Computed values

tantalum disulfide, two-dimensional crystal, bilayer, 180° twist, S above a hollow site by r2SCAN => average DOS within approximately ±0.2 eV of the Fermi level 0.723 states/eV per atom
niobium disulfide, two-dimensional crystal by PBEsol => average DOS within approximately ±0.2 eV of the Fermi level 0.848 states/eV per atom